First-principles data

formula	space group	functional	remark	result
AlNiP	P4/nmm, no. 129	PBEsol	without LO-TO splitting	highest-frequency Γ mode without LO–TO splitting 452 1/cm
FeCoNiZnN	Pmmm, no. 47	PBEsol+SOC	-	density of states within about 0.4 eV of the Fermi energy 0.959 states/eV per atom; largest on-site spin moment 2.062 μ_B; maximum absolute local orbital moment 0.021 μ_B